DFT results

| compound | case | method | remark | out-of-plane electric field in the film (negative if it opposes the polarization) [MV/cm] |
|---|---|---|---|---|
| a shorted capacitor of polar (Pca21) Hf0.5Zr0.5O2 (001) between Ti-ended TiN(111) electrodes | 8 cation planes thick, ordered alloy, rock-salt TiN strained to fit the film, abrupt single-domain model, polarization counted from cubic fluorite, with Sc in place of all the outermost cations and 1/2 O removed for each outermost cation at its top interface, polarized away from the top interface | r2SCAN+rVV10 | not checked against measurements; the film became distorted at an interface | -9.1 |